DFT results

* Cs2Ag2F9 (C2/m): r2SCAN meta-GGA volume 20.1 A^3/atom